When Mn_Si in diamond cubic Si in Fd-3m (charge -1, spin 2, about Cs symmetry, nucleus: Mn with 4 Si at 2.43 to 2.47 Å, part of the defect and with the most spin) is calculated with HSE06 hybrid DFT (remark: may be spin-contaminated), the site spin magnetisation (Voronoi-cell integration) is 4.346 electrons, the s-orbital spin population in the atom's PAW sphere is 0.040 electrons, the p-projected spin magnetization within the atom's PAW sphere is 0.047 electrons and the d-projected spin magnetization within the atom's PAW sphere is 3.958 electrons.
When a nearest-neighbor F_C–O_i pair in 4H-SiC (4H polytype, charge 0, spin 1/2, on the quasi-cubic site of C, about Cs symmetry, nucleus: Si with 4 C at 1.88 to 1.92 Å, 2.85 Å from the atom with the most spin, mean of 2 alike) is calculated with r2SCAN on HSE06 geometries (remark: probably depends on the cell's size), the site spin magnetisation (Voronoi-cell integration) is 0.047 electrons.
We ran DD-PBE0 on HSE06 geometries on F on O's site next to a vacancy of O in monoclinic HfO2 in P21/c (charge 0, spin 1/2, on the O site with 4 Hf at a mean 2.20 Å and the O site with 3 Hf at a mean 2.08 Å, about C1 symmetry, nucleus: Hf with 7 O at 2.04 to 2.26 Å, 5.75 Å from the atom with the most spin) and found that its site spin magnetisation (Voronoi-cell integration) is 0.008 electrons.